Simulation summary

ZrIrCuIn (F-43m, cubic) by optB86b-vdW (remark: without LO-TO splitting) → highest zone-center phonon 186 cm-1
VRhSn (F-43m, cubic), on the lattice of TaRhSn by PET-MAD-S 1.6+D3(BJ) (machine-learned potential) (remark: without LO-TO splitting) → highest zone-center phonon 201 cm-1
MgCdZn2Te4 (P-4m2, tetragonal) by GGA-PBEsol (remark: without LO-TO splitting) → highest zone-center phonon 282 cm-1
Ac2O3 (P-3m1, trigonal), at 12 GPa by GGA-PBEsol (remark: without LO-TO splitting) → highest zone-center phonon 443 cm-1
SnGe3Si6 (Imm2, orthorhombic), +3% biaxial strain in the (100) plane, other dimensions held by GFN1-xTB (tight binding) (remark: without LO-TO splitting) → highest zone-center phonon 380 cm-1
MgP2O6 (P-31m, trigonal) by GGA-PBEsol (remark: without LO-TO splitting) → highest zone-center phonon 893 cm-1
Sr3CaO4 (Cmmm, orthorhombic) by GGA-PBEsol (remark: without LO-TO splitting) → highest zone-center phonon 454 cm-1
Bi2OS2 (P4/nmm), +1.5% biaxial strain in the (110) plane by rVV10 (remark: without LO-TO splitting) → highest zone-center phonon 439 cm-1